{"compound": "Ge4C", "space_group": "#160", "method": "GFN1-xTB (tight binding)", "N(E) within ~0.2 eV of EF [states/eV per atom]": 0.131}
{"compound": "magnesium metagermanate ilmenite", "system": "-2% uniaxial strain along [0001]", "method": "PBEsol", "strain energy [meV/atom]": 3.230, "uniaxial tensile stress (negative in compression) [GPa]": -5.280}